crystal, symmetry, functional, remark, formation enthalpy [eV/atom]
orthorhombic ZnHgS2, "Pmn2_1, No. 31", DFT-r2SCAN, -, -0.60
tetragonal Al2Ni2TaGe, "I4/mmm, No. 139", DFT-PBEsol, -, -0.42
monoclinic Ni4Pt3Co2, "C2/m, No. 12", DFT-HSE06, -, -0.34
ScNi8P2, C2/m, r2SCAN+rVV10, -, -0.52
hexagonal Cu4Hf3SiGe, "P-6, No. 174", DFT-HSE06, doubtful: it includes the strain energy of another functional's geometry, -0.49
tetragonal Zn3Pt2Rh, "P4/mmm, No. 123", DFT-HSE06, doubtful: it includes the strain energy of another functional's geometry, -0.68
tetragonal AuAgRb2H6, "I4/mmm, No. 139", LAK, doubtful: it includes the strain energy of another functional's geometry, -0.23
monoclinic SnZnSiO5, "C2/c, No. 15", LAK, doubtful: it includes the strain energy of another functional's geometry, -2.34
hexagonal Co3V, "P6_3/mmc, No. 194", DFT-r2SCAN, -, -0.02
Ag2Al, P4/nmm, PET-OMat-S (machine-learned potential), -, -0.03
tetragonal MoWGe2Si2, "P4/mmm, No. 123", r2SCAN+SOC, doubtful: it includes the strain energy of another functional's geometry, -0.16
monoclinic Hg2CdSe3, "Cc, No. 9", DFT-r2SCAN, -, -0.42
tetragonal AgV4S8, "I-4m2, No. 119", DFT-PBEsol, -, -0.83
tetragonal PtRh2Ru, "I4/mmm, No. 139", DFT-PBEsol, -, -0.01
Sc4Zr2Al2SiC, I4/mmm, DFT-HSE06, doubtful: it includes the strain energy of another functional's geometry, -0.44
Heusler GaNi2Sc, -, PET-OMat-S (machine-learned potential), -, -0.56